Computed values

- C10H5Cl2NO2 (space group P-1), at 1 GPa: PBE0 calculated band gap 4.5 eV
- Cu<sub>2</sub>CdSnSe<sub>3</sub>Te (space group Amm2, No. 38): HSE06 hybrid DFT calculated band gap 0.4 eV
- PbSnMgTe<sub>3</sub> (space group Imm2, No. 44), (100) biaxial strain, ε = +2%: SCAN0 calculated band gap 1.0 eV
- ZrTeS<sub>4</sub> (space group P2/m, No. 10): vdW-DF-cx calculated band gap 0.9 eV
- Ga4NPAs2 (space group C2): DFT (PBEsol) calculated band gap 0.0 eV
- SrAuCuGe<sub>2</sub> (space group I-4m2, No. 119): DFT (PBEsol) calculated band gap 0.0 eV
- MgHg<sub>2</sub>Hf<sub>3</sub>Ti<sub>3</sub>Ag<sub>3</sub> (space group Cmm2, No. 35), -0.5% [010] uniaxial strain: HSE06 hybrid DFT calculated band gap 0.0 eV
- RuTeSe (space group P2/m, No. 10), constrained to the FeTeSe lattice: r2SCAN meta-GGA calculated band gap 0.0 eV